DFT results

orthorhombic PtSn<sub>4</sub> (001) surface in Ccce, No. 68, film thickness 9.6 Å by r²SCAN (remark: doubtful) -> density of states within about 0.2 eV of the Fermi level 0.480 states/eV per atom